Simulation summary

According to DFT-r2SCAN, F at the Σ3 (112)[1-10] symmetric tilt grain boundary in fcc Al (one solute atom per 0.78 nm²) (remark: not checked against measurements) has a free-surface segregation energy from its most stable form, off the lattice sites beside an empty Al site, in bulk Al (negative if bound) (solute left where the cleavage finds it) of -1.24 eV.